Ba<sub>4</sub>Ga<sub>3</sub>Si<sub>5</sub> (P3m1, No. 156) by MS-B86bl → cell volume per atom 26.6 A^3/atom
MgCuAl (Imma) by AM05 → cell volume per atom 15.6 A^3/atom
Pb<sub>2</sub>Ti<sub>3</sub>O<sub>8</sub> (C2/m, No. 12), (010) in-plane biaxial strain of +1.5% by r²SCAN → lowest zone-centre optic mode frequency (negative when imaginary) 68.79 cm⁻¹, mean high-frequency relative permittivity 5.457, directionally averaged long-wavelength refractive index 2.336
PtCuAl (P-3m1, No. 164) by HSE12 → electronic density of states near the Fermi level (within about 0.2 eV) 0.243 states/eV per atom
Ca2Sn3O8 (C2/m), -1% uniaxial strain along [010] by r²SCAN → cell length a 11.38 Å, b 6.286 Å, unit-cell parameter c 5.356 Å, volumetric mass density 5.222 g/cm^3, mean nearest-neighbor separation 2.098 Å, shortest Sn–X distance (X in the first shell) 2.035 Å
YZrN<sub>2</sub> (R-3m, No. 166) by MS0 → cell volume per atom 13.1 A^3/atom
Pb4S3Se (Pmmm) by PET-OMat-S (machine-learned potential) → E<sub>f</sub> -0.55 eV/atom
PdGe (R-3m, No. 166) by AM05 → E<sub>f</sub> -0.30 eV/atom